hexagonal BaAu$_{4}$In$_{6}$ (space group P-6m2, #187), silver incorporated on the indium sublattice (11-fold site), 1 in every 18 substituted | GGA-PBEsol (remark: doubtful) | substitution energy: 0.11 eV